DFT results

[DFT (r2SCAN)] tetragonal Nb3Si2 [P4/mbm]: lattice parameter along the a axis = 6.729 angstrom, length of lattice vector c = 3.507 angstrom
[DFT (r2SCAN)] triclinic CuWO4 [P-1], In on the W site, 1-in-4 replacement (remark: not the ground state): substitutional energy = 6.9 eV
[DFT (PBEsol)] tetragonal Co4Pt3 [I4/mmm]: formation energy = 0.0 eV/atom
[SevenNet-l3i5 (machine-learned potential)] hexagonal TaWMo2Co12 [P-6m2], vanadium on the Mo site, 1-in-6 replacement: substitutional energy = -0.3 eV
[PET-OMAD-S (machine-learned potential)] La8Ru3Pt2 [P-1], neutral Pt-on-Ru antisite (6-fold site), 26-atom cell, from the pure elements: E_f = -1.6 eV
[DFT (PBEsol)] Ca3Ag2Zn7 [R-3m]: volume = 18 Å³/atom
[HSE12s] Pt8Pd, film, in (110) orientation,, ~12 Å thick ({100} of the parent cubic lattice), outermost Pt replaced by Ir: calculated band gap = 0.0 eV
[hybrid DFT (HSE06)] tetragonal MoCu [P4/mmm], (110) surface plane, 5.4 Å thick film: D(E) averaged from about 0.2 eV below to about 0.2 eV above EF = 0.926 states/eV per atom